DFT results

A thin (11-20)-oriented layer of BiSnNi (about 8 Å thick (on the ordered crystal's own axes), with Pb for the outermost Sn) was studied in PBEsol, where its calculated band gap Eg equals 0.0 eV.

RuCu2Al6 (space group P-3m1) was studied in PBEsol, where its E_f equals -0.2 eV atom⁻¹.

Within r2SCAN, Mg2SrBa3Si4O14 (space group Cm, No. 8) is found to have an E_f of -3.3 eV atom⁻¹.

FeTaSi (space group Pnma, No. 62) was studied in LDA, where its calculated band gap Eg equals 0.0 eV.

Within mBEEF, the (100) surface of CaFeO3 (space group Pnma) (10.5 Å film) is found to have a net magnetization of 0.8 μ_B/atom.

A neutral Ca vacancy in Ca2SnS4 (space group Pbam) (28-atom cell) was studied in DD-PBE0, where its calculated maximum bandgap in the neighbourhood of the Fermi energy equals 1.113 eV, its calculated energy gap between occupied and unoccupied states equals 0.000 eV, its net magnetic moment of the simulation cell (spin only) equals 1.999 μB and its largest local magnetic moment (spin contribution) equals 0.200 μB. Experimentally, undoped Ca2SnS4 (orthorhombic) has a band gap of 2.32 eV.

GaPd7As2 (1 0 0) (space group I4/mmm, No. 139) (5.9 Å film) was studied in r2SCAN+SOC, where its density of states N(E) averaged over approximately EF ± 0.2 eV equals 0.390 states/eV per atom.

GaIn4Te4Se (space group Imm2, No. 44) was studied in PBEsol, where its softest optical mode frequency at q = 0 (negative if unstable) equals 23.94 cm⁻¹.

Ga3Zn4AgSr2 (space group C222, No. 21) was studied in HSE12, where its density of states N(E) averaged over approximately EF ± 0.4 eV equals 0.336 states/eV per atom.

Al5P4Sb (space group I-4, No. 82) was studied in rev-vdW-DF2 (remark: doubtful), where its electron effective mass m* equals 0.32 m_0.

Within HSE06, a nitrogen atom occupying a carbon lattice site (next to 6 V) in TaVCSi (space group P-3m1, No. 164) (1 in 8) is found to have a substitution energy E_sub of -0.6 eV.

Within MACE-MPA-0 (machine-learned potential), In3Al2Ga2P2As5 (space group Cm) is found to have a G_VRH of 28.43 GPa, an aggregate Young's modulus Y (VRH) of 74.48 GPa, a maximum zone-centre vibrational frequency of the computational cell of 407.9 cm⁻¹, a mixing energy relative to In3Al4P2As5 and In3Ga4P2As5 in the Cm structure of 0.344 meV per atom, a ν_VRH of 0.310 and a Vickers hardness (empirical model) of 4.292 GPa.

The (110) surface of La2Ni2O5 (space group P42/m) (9.3 Å film) was studied in r2SCAN+rVV10, where its ionisation energy equals 2.7 eV.

AlB2-type magnesium diboride was studied in SCAN, where its density of states N(E) averaged over approximately EF ± 0.4 eV equals 0.214 states/eV per atom.

Within PBEsol, the (100) surface of Cs2RbI3 (space group Immm) (5.3 Å film) is found to have an ionisation energy of 5.4 eV.

Within r2SCAN, a neutral missing antimony atom in Th3Sb4 (space group I-43d, No. 220) (28-atom cell, Sb-rich) (remark: doubtful) is found to have an E_form of 2.9 eV.

A boron atom occupying a silicon lattice site in ZnCuAgSiTe4 (space group I-4, No. 82) (1 in 4) was studied in r2SCAN, where its substitution energy E_sub equals 1.2 eV.

An ultrathin sheet of CrTa2S6 (space group C2/m, No. 12) (1 layer) was studied in PBEsol, where its calculated band gap Eg equals 0.0 eV.

Tl3SeF (space group P21/m) was studied in AM05, where its electron effective mass m* equals 0.27 m_0.

SnFe2U2 (1 0 0) (space group P4/mbm, No. 127) (10.8 Å film) was studied in SOGGA, where its density of states N(E) averaged over approximately EF ± 0.2 eV equals 1.522 states/eV per atom.

Within TASK, Cd2AgCu3Ge2S4Se4 (space group C2, No. 5) is found to have a direction-averaged hole mass mh (harmonic mean) of 0.436 m_0.

Within PBEsol, Cu4Pd5V (space group P4/mmm, No. 123) is found to have a net magnetization of 0.1 μ_B/atom.

Ni4TiHf (space group F-43m, No. 216) was studied in r2SCAN+SOC, where its density of states N(E) averaged over approximately EF ± 0.4 eV equals 1.020 states/eV per atom.

An antimony atom occupying a selenium lattice site in Pb2SeS (space group P4/mmm, No. 123) (under +0.75% of biaxial strain in the (001) plane, 1 in 8) was studied in SCAN (remark: doubtful: it includes the strain energy of another functional's geometry), where its substitution energy E_sub equals 2.0 eV.

AlCr5 (space group Cmmm, No. 65) was studied in r2SCAN (remark: doubtful), where its calculated energy gap between occupied and unoccupied states equals 0.000 eV.

Within WC, a chlorine atom occupying an oxygen lattice site in Cu6CaO8 (space group Fm-3m, No. 225) (1 in 32) is found to have a density of states N(E) averaged over approximately EF ± 0.4 eV of 0.493 states/eV per atom.

Within LDA, Zn2PdNb (space group P4/mmm, No. 123) (remark: doubtful: it includes the strain energy of another functional's geometry) is found to have an E_f of -0.3 eV atom⁻¹.

A neutral missing silver atom in AgAu3 (space group Cmmm, No. 65) (32-atom cell) was studied in r2SCAN, where its average outward displacement of the defect's nearest neighbors equals -0.044 Å and its largest displacement of a host atom equals 0.079 Å.

Within LDA, a zinc atom occupying a titanium lattice site in beta-AuTi3 (1 in 24) (remark: doubtful: it includes the strain energy of another functional's geometry) is found to have a substitution energy E_sub of 0.7 eV.

Au2Sr4N (1 0 0) (space group I4/mmm, No. 139) (7.6 Å film) was studied in HSE06, where its density of states N(E) averaged over approximately EF ± 0.2 eV equals 0.474 states/eV per atom.

The (001) surface of V2TiO5 (space group Cmcm) (14.6 Å film) was studied in HSE06, where its electron affinity equals 2.9 eV.

Mg2Cd2ZnS3Se2 (space group Cm) was studied in HSE06, where its calculated band gap Eg equals 2.6 eV.